Simulation summary

Bi5SbSeTe5 (space group P3m1); PBE+D3(BJ); lattice parameter along the a axis 4.362 Å; lattice parameter c 23.47 Å